Compound & System & Theory & Remark & D(0 K) [eV] \\
\hline
gas-phase fragmentation of the TaO$_{2}$⁻ anion to TaO⁻ and atomic oxygen & - & ωB97M-V//ωB97X-D3(BJ) & not checked against measurements & 8.02 \\
the gas-phase dissociation Fe(O2CH)2⁺ → Fe(O2CH) + O2CH⁺ (rearranged) & - & ωB97M-V//ωB97X-D3(BJ) & not checked against measurements; a ground state's spin is unsure & 3.57 \\
gas-phase dissociation Hf(OiPr)⁺ → Hf + OiPr⁺ (rearranged) & - & ωB97M-V//ωB97X-D3(BJ) & not checked against measurements; an atom's spin-orbit lowering may be too small & 4.87 \\
gas-phase dissociation HfCl4(NCMe)⁻ → HfCl3(NCMe)⁻ + Cl & NCMe: acetonitrile & ωB97M-V//ωB97X-D3(BJ) & not checked against measurements & 4.30 \\
cleavage of free GeCl$_{3}$(OCH$_{2}$CF$_{3}$)⁺ into GeCl$_{3}$ and OCH$_{2}$CF$_{3}$ with the charge remaining on GeCl$_{3}$ & - & ωB97M-V//ωB97X-D3(BJ) & not checked against measurements & 1.42 \\
gas-phase dissociation TaMe2⁻ → TaMe + CH3⁻ & - & ωB97M-V//ωB97X-D3(BJ) & not checked against measurements; a ground state's spin is unsure & 3.45 \\
the gas-phase dissociation MoSF4⁻ → MoF4⁻ + S & - & ωB97M-V//ωB97X-D3(BJ) & not checked against measurements; unsure, as CCSD(T) disagrees & 4.31 \\
loss of Cl⁻ from gaseous CCl$_{2}$BrI⁻ to give CClBrI & - & ωB97M-V//ωB97X-D3(BJ) & not checked against measurements & 1.08 \\
gas-phase dissociation ZnEt2(py)⁺ → ZnEt(py)⁺ + C2H5 & py: pyridine & ωB97M-V//ωB97X-D3(BJ) & not checked against measurements & 0.52 \\
gas-phase dissociation Sc(SiMe3)Cl2⁺ (rearranged) → Sc(SiMe3)Cl + Cl⁺ & - & ωB97M-V//ωB97X-D3(BJ) & not checked against measurements & 10.88 \\
gas-phase dissociation RhCp(CO)(py)⁺ → RhCp(CO) + pyridine⁺ & py: pyridine & ωB97M-V//ωB97X-D3(BJ) & not checked against measurements; a ground state's spin is unsure & 4.62 \\
I⁻ + CF$_{2}$ICF$_{2}$ dissociation channel of the weakly bound gas-phase adduct CF$_{2}$ICF$_{2}$I⁻ & parent molecule: tetrafluoro-1,2-diiodoethane & ωB97M-V//ωB97X-D3(BJ) & not checked against measurements & 1.19 \\
gas-phase dissociation BMe3(NMe3)⁺ → BMe3⁺ + NMe3 & - & ωB97M-V//ωB97X-D3(BJ) & not checked against measurements & 2.31 \\
the gas-phase dissociation SnCl2(NCMe)⁻ (in loosely held pieces) → SnCl2⁻ + MeCN & NCMe: acetonitrile & ωB97M-V//ωB97X-D3(BJ) & not checked against measurements & 0.52 \\
the gas-phase dissociation tBu-dad⁻ → (CH3)3CNCHCHNC(CH2)(CH3)2⁻ (rearranged) + H & parent molecule: 1,4-di-tert-butyl-1,4-diazabutadiene & ωB97M-V//ωB97X-D3(BJ) & not checked against measurements & 2.65 \\
gas-phase dissociation Rh(thd)(CO)2⁻ → Rh(thd)(CO)⁻ + CO & thd: 2,2,6,6-tetramethyl-3,5-heptanedionato & ωB97M-V//ωB97X-D3(BJ) & not checked against measurements & 1.11 \\